DFT results

Q: What does DFT (r2SCAN) give for MnV<sub>3</sub> (space group Pm-3n, cubic)?
A: The site moments (V) is -0.39 μB and the site moments (Mn) is 2.54 μB.

Task: estimate the DFT (r2SCAN) result for ScNi9In2 (space group R-3m).
Answer: site moments (Sc) -0.09 μB

Q: What does r2SCAN+rVV10 give for IrCoBa<sub>2</sub> (space group R3m, rhombohedral)?
A: The site moments (Co) is 1.73 μB and the site moments (Ir) is 0.41 μB.

Q: What does DFT (r2SCAN) give for MgNi2 (space group Fd-3m)?
A: The site moments (Ni) is 0.33 μB.

Q: What does DFT (r2SCAN) give for PuHg<sub>2</sub>O<sub>5</sub> (space group C2/c, monoclinic)?
A: The site moments (Pu) is 1.72 μB.

Task: estimate the r2SCAN+U result for PuGdO<sub>4</sub> (space group I4<sub>1</sub>/amd, tetragonal).
Answer: site moments (Gd) 6.87 μB, site moments (Pu) 3.00 μB and site moments (O) -0.08 μB

Task: estimate the DFT (r2SCAN) result for Ca4AmN5 (space group I4/m).
Answer: site moments (Am) 3.16 μB

Q: What does DFT (r2SCAN) give for GdSeO<sub>3</sub>F (space group P-1, triclinic)?
A: The site moments (Gd) is 6.84 μB.